Simulation summary

The N_{O}-Sn_{Hf} associate in m-HfO2 (charge +2, spin 1/2, on the O site with 3 Hf at a mean 2.08 Å, about C1 symmetry, nucleus: O with 3 Hf at 2.05 to 2.15 Å, 2.6 Å from the atom with the most spin) was studied in PBEsol on HSE06 geometries (remark: the sign means little, as η is near 1), where its ¹⁷O quadrupole coupling constant equals 0.59 MHz.
Mg on Al's site next to Zn on Al's site in alpha-Al2O3 (R-3c) (charge +1, spin 3/2, about C1 symmetry, nucleus: O with 3 Al at 1.88 to 1.99 Å and 1 Zn at 2.07 Å, 4.72 Å from the atom with the most spin) was studied in r2SCAN on HSE06 geometries, where its ¹⁷O quadrupole coupling constant equals -4.01 MHz and its Voronoi spin population of the atom equals 0.234 electrons.